DFT results

dielectric-dependent range-separated hybrid r2SCAN run on Zr on W's site beside a vacancy of Se in free-standing monolayer 2H-WSe2 finished: stable defect charge q (EF = midgap) = -1 e, stable charge state, max. = 1 e, lowest accessible stable charge state q = -2 e